Computed values

According to r2SCAN, a substrate-free layer, 0.71 nm thick, parallel to the (100) plane of CoSi2 (space group Fm-3m, No. 225) (5 atomic layers thick, Si-terminated top and bottom, top side covered with 7.1 ordered H adatoms per nm²) has an adsorption height of H relative to the highest film atom of 1.42 Å and a minimum distance between adsorbed H and its nearest Si neighbor of 1.49 Å.